Simulation summary

| Formula | Symmetry | System | Method | Remark | Result |
|---|---|---|---|---|---|
| monoclinic CsSnCl₃(001) surface | - | film 7.7 angstroms in thickness | PET-MAD-S 1.6+D3(BJ) (machine-learned potential) | - | γ_surf 0.14 J/m2 |
| Hf₂CuGe(010) surface | P2₁/m | film 7.5 angstroms in thickness | DFT-HSE06 | - | computed energy gap 0.00 eV |
| Sr₆Te₃S₂Se | C2 | - | BLYP | doubtful: it includes the strain energy of another functional's geometry | excess enthalpy over a mechanical mixture of C2/m Sr₆S₅Se and C2/m Sr₆Te₅Se 36.34 meV per atom |
| RuIr(101̄0) surface | P3̄m1 | film 7.0 angstroms in thickness | optB88-vdW | - | computed energy gap 0.00 eV |
| Fe₂Co₃Pt₅(110) surface | P4/mmm | film 5.7 angstroms in thickness | DFT-HSE06 | doubtful: the cells may be in different spin or electronic states, so their differences needn't come from the stated change | average DOS within approximately ±0.2 eV of the Fermi level 0.356 states/eV per atom; DOS spin polarization near EF -29.35 %; highest spin moment of any atom 3.645 Bohr magnetons |
| MnCo5Ga4 | P4/mmm | - | DFT-r2SCAN | doubtful | magnetic moment per atom 0.48 μ_B/atom |
| Y₄SnSbSeS | P2/m | - | DFT-PBEsol | - | B0 72 GPa |
| TiMo₂S₆ | Cm | two-dimensional crystal, 1 ML | rVV10 | - | IP 6.26 eV |
| Sc3Rh2Al | P4/mmm | (110) surface, 9.1 Å film | HISS | - | computed energy gap 0.00 eV |
| SnZrBr₆ | R3̄ | - | rMS-RPBEl | doubtful: it includes the strain energy of another functional's geometry | enthalpy of formation -1.08 eV/atom |
| ZrNb₃Al₂C₂(112̄0) surface | P3m1 | film 7.8 angstroms in thickness | TM | - | workfunction 3.36 eV |
| Y3PTe2 | - | (10-10) film, about 11 Å thick (on the ordered crystal's own axes) | DFT-PBEsol | - | unit cell dimension a 4.127 Å; length of lattice vector b 10.57 Å; mean nearest-neighbour distance 2.832 Å; out-of-plane distance between the outermost atoms 9.855 Å |